GGA-PBE predicts that orthorhombic HfIn2N3 (Immm, No. 71) (remark: doubtful: it includes the strain energy of another functional's geometry) has an excess enthalpy over a mechanical mixture of Fm-3m HfN and Fm-3m InN of 139.9 meV per atom.